Simulation summary

| Compound | System | Theory | Remark | Principal ²⁹Si hyperfine value (smallest in size) [MHz] | Principal ²⁹Si hyperfine value (middle in size) [MHz] | Principal ²⁹Si hyperfine value (largest in size) [MHz] |
|---|---|---|---|---|---|---|
| β-trisilicon tetranitride | Se substituting for N, charge -2, spin 1/2, on the N site with 3 Si at a mean 1.74 Å, about C1 symmetry, nucleus: Si with 3 N at 1.78 to 1.81 Å and 1 Se at 2.33 Å, with the most spin | hybrid DFT (HSE06) | this charge is never the stable one; the isotropic part lacks core polarization | -407 | -416 | -512 |